PdRb<sub>2</sub>H<sub>6</sub> in #225
functional: DFT-r2SCAN
density: 3.037 g/cm³
mean distance to the nearest neighbour: 1.946 Å
lattice constant a: 8.526 Å
mean distance from the Rb site to its 12 nearest neighbours: 3.056 Å

ZrSe2 in I-42d
functional: DFT-r2SCAN
density: 4.047 g/cm³
mean distance to the nearest neighbour: 2.539 Å
lattice constant a: 6.051 Å
lattice constant c: 11.17 Å
mean distance from the Zr site to its 4 nearest neighbours: 2.539 Å
experiment: ZrSe2 (P-3m1): density = 5.47 g/cm³

NbTaV<sub>2</sub>N<sub>4</sub> in #156
functional: DFT-r2SCAN
density: 7.629 g/cm³
mean distance to the nearest neighbour: 1.939 Å
lattice constant a: 3.307 Å
lattice constant c: 9.920 Å
mean distance from the V site to its 4 nearest neighbours: 1.940 Å

V6Mo3MnCr2 in Cmmm
functional: DFT-PBEsol
density: 8.064 g/cm³
mean distance to the nearest neighbour: 2.538 Å
lattice constant a: 4.177 Å
lattice constant b: 12.53 Å
lattice constant c: 5.919 Å
mean distance from Cr to its 8 nearest neighbours: 2.524 Å

FeW in #65
functional: DFT-PBEsol
density: 15.43 g/cm³
mean distance to the nearest neighbour: 2.572 Å
lattice constant a: 3.611 Å
lattice constant b: 11.71 Å
lattice constant c: 3.661 Å
mean distance from the W site to its 12 nearest neighbours: 2.635 Å

LuAlTa2O8 in Imm2
functional: DFT-HSE06
density: 8.271 g/cm³
mean distance to the nearest neighbour: 1.967 Å
lattice constant a: 6.626 Å
lattice constant b: 6.727 Å
lattice constant c: 6.232 Å
mean distance from the Lu site to its 6 nearest neighbours: 2.170 Å

Ba2GeS4 in Ama2
functional: DFT-r2SCAN
density: 3.852 g/cm³
mean distance to the nearest neighbour: 2.452 Å
lattice constant a: 10.25 Å
lattice constant b: 10.71 Å
lattice constant c: 7.471 Å
mean distance from the Ge site to its 4 nearest neighbours: 2.230 Å
experiment: Ba2GeS4 (orthorhombic, Pnma): density = 4.185 g/cm³ (calculated from X-ray cell)

AgF in I4/mmm
functional: r2SCAN+rVV10
density: 7.015 g/cm³
mean distance to the nearest neighbour: 2.365 Å
lattice constant a: 3.341 Å
lattice constant c: 10.76 Å
mean distance from the Ag site to its first shell of neighbours: 2.365 Å
experiment: AgF (rock salt (B1), Fm-3m): density = 7.076 g/cm³

RuFe<sub>3</sub>Si<sub>4</sub> in #229
functional: DFT-r2SCAN
density: 7.299 g/cm³
mean distance to the nearest neighbour: 2.414 Å
lattice constant a: 5.576 Å
mean distance from Fe to its 8 nearest neighbours: 2.414 Å
mean distance from Ru to its 8 nearest neighbours: 2.414 Å

MgSiAsP in #24
functional: DFT-r2SCAN
density: 2.977 g/cm³
mean distance to the nearest neighbour: 2.359 Å
lattice constant a: 5.779 Å
lattice constant b: 5.854 Å
lattice constant c: 10.44 Å
mean distance from the Mg site to its 4 nearest neighbours: 2.581 Å

PdZrGe in #187
functional: DFT-r2SCAN
density: 8.708 g/cm³
mean distance to the nearest neighbour: 2.669 Å
lattice constant a: 4.365 Å
lattice constant c: 3.123 Å
mean distance from the Zr site to its 14 nearest neighbours: 2.987 Å

ScBa<sub>2</sub>O<sub>3</sub>F in #129
functional: DFT-r2SCAN
density: 5.479 g/cm³
mean distance to the nearest neighbour: 2.289 Å
lattice constant a: 4.137 Å
lattice constant c: 13.69 Å
mean distance from the Sc site to its 5 nearest neighbours: 2.071 Å

PdNi<sub>2</sub>Ti<sub>3</sub>Ge<sub>3</sub> in #38
functional: DFT-r2SCAN
density: 7.545 g/cm³
mean distance to the nearest neighbour: 2.460 Å
lattice constant a: 3.717 Å
lattice constant b: 10.79 Å
lattice constant c: 6.423 Å
mean distance from Pd to its 4 nearest neighbours: 2.513 Å

CaSr<sub>2</sub>S<sub>3</sub> in #164
functional: DFT-r2SCAN
density: 3.298 g/cm³
mean distance to the nearest neighbour: 2.951 Å
lattice constant a: 4.196 Å
lattice constant c: 10.29 Å
mean distance from the S site to its 6 nearest neighbours: 2.968 Å

Li<sub>3</sub>SeO<sub>4</sub>F in #215
functional: DFT-HSE06
density: 3.005 g/cm³
mean distance to the nearest neighbour: 1.893 Å
lattice constant a: 4.657 Å
mean distance from the Li site to its 6 nearest neighbours: 2.224 Å

AlCu<sub>2</sub>W in #123
functional: DFT-PBEsol
density: 10.77 g/cm³
mean distance to the nearest neighbour: 2.551 Å
lattice constant a: 2.765 Å
lattice constant c: 6.815 Å
mean distance from the Cu site to its 12 nearest neighbours: 2.652 Å

Sn<sub>2</sub>CSi in #187
functional: DFT-r2SCAN
density: 5.345 g/cm³
mean distance to the nearest neighbour: 2.266 Å
lattice constant a: 3.903 Å
lattice constant c: 13.07 Å
mean distance from the C site to its 4 nearest neighbours: 2.309 Å

MgLiKSe<sub>2</sub> in #119
functional: DFT-HSE06
density: 3.003 g/cm³
mean distance to the nearest neighbour: 2.786 Å
lattice constant a: 4.249 Å
lattice constant c: 13.98 Å
mean distance from the K site to its 20 nearest neighbours: 3.939 Å

In2AsBi in I-42d
functional: DFT-r2SCAN
density: 6.435 g/cm³
mean distance to the nearest neighbour: 2.727 Å
lattice constant a: 6.441 Å
lattice constant c: 12.78 Å
mean distance from the In site to its 4 nearest neighbours: 2.786 Å

HfMgO<sub>3</sub> in #148
functional: DFT-r2SCAN
density: 7.266 g/cm³
mean distance to the nearest neighbour: 2.033 Å
lattice constant a: 5.303 Å
mean distance from the Hf site to its 6 nearest neighbours: 2.098 Å

Pt<sub>2</sub>TaS<sub>3</sub>Te<sub>3</sub> in #8
functional: r2SCAN+D3(BJ)
density: 8.444 g/cm³
mean distance to the nearest neighbour: 2.477 Å
lattice constant a: 13.20 Å
lattice constant b: 3.681 Å
lattice constant c: 8.855 Å
β of the conventional cell: 106.3 °

NbSeS<sub>4</sub> in #15
functional: r2SCAN+D3(BJ)
density: 3.637 g/cm³
mean distance to the nearest neighbour: 2.251 Å
lattice constant a: 11.34 Å
lattice constant b: 7.309 Å
lattice constant c: 6.616 Å
β of the conventional cell: 90.49 °

GaScZnSeS<sub>2</sub>Te in #1
functional: DFT-r2SCAN
density: 4.066 g/cm³
mean distance to the nearest neighbour: 2.386 Å
lattice constant a: 5.741 Å
lattice constant b: 6.022 Å
lattice constant c: 6.654 Å
mean distance from Se to its 3 nearest neighbours: 2.487 Å

V<sub>3</sub>AlO<sub>6</sub> in #146
functional: DFT-r2SCAN
remark: not the ground state
density: 4.747 g/cm³
mean distance to the nearest neighbour: 1.925 Å
lattice constant a: 4.945 Å
lattice constant c: 13.67 Å
mean distance from the Al site to its 6 nearest neighbours: 1.922 Å

Cs2TaOF5 in I4mm
functional: DFT-r2SCAN
density: 4.733 g/cm³
mean distance to the nearest neighbour: 2.198 Å
lattice constant a: 6.291 Å
lattice constant c: 9.891 Å
mean distance from the Ta site to its first shell of neighbours: 1.777 Å

Cu<sub>3</sub>S<sub>2</sub>Se in #160
functional: DFT-r2SCAN
density: 5.088 g/cm³
mean distance to the nearest neighbour: 2.247 Å
lattice constant a: 3.657 Å
lattice constant c: 28.21 Å
mean distance from the Cu site to its 4 nearest neighbours: 2.281 Å

ZnHgCdMgSe<sub>4</sub> in #6
functional: DFT-HSE06
density: 5.547 g/cm³
mean distance to the nearest neighbour: 2.546 Å
lattice constant a: 5.984 Å
lattice constant b: 4.238 Å
lattice constant c: 8.484 Å
β of the conventional cell: 90.01 °

CuCdTeF in #129
functional: DFT-r2SCAN
density: 7.368 g/cm³
mean distance to the nearest neighbour: 2.514 Å
lattice constant a: 3.966 Å
lattice constant c: 9.243 Å
mean distance from the Cd site to its 4 nearest neighbours: 2.374 Å

Ta<sub>2</sub>O<sub>5</sub> in #59
functional: rVV10
density: 7.356 g/cm³
mean distance to the nearest neighbour: 1.952 Å
lattice constant a: 3.875 Å
lattice constant b: 13.20 Å
mean distance from the Ta site to its 5 nearest neighbours: 1.967 Å
experiment: Ta2O5 (phase not stated): density = 8.2 g/cm³ (printed as specific gravity)

BiAlSe<sub>2</sub> in #15
functional: DFT-r2SCAN
density: 6.490 g/cm³
mean distance to the nearest neighbour: 2.621 Å
lattice constant a: 17.32 Å
lattice constant b: 3.682 Å
lattice constant c: 6.370 Å
β of the conventional cell: 97.08 °

Al<sub>7</sub>Pt in #2
functional: DFT-r2SCAN
density: 5.186 g/cm³
mean distance to the nearest neighbour: 2.738 Å
lattice constant a: 4.795 Å
lattice constant b: 4.836 Å
lattice constant c: 5.617 Å
mean distance from the Pt site to its 12 nearest neighbours: 2.780 Å

Ni9CdIn2 in P-3m1
functional: DFT-r2SCAN
density: 9.540 g/cm³
mean distance to the nearest neighbour: 2.606 Å
lattice constant a: 5.227 Å
lattice constant c: 6.403 Å
mean distance from the Ni site to its 12 nearest neighbours: 2.614 Å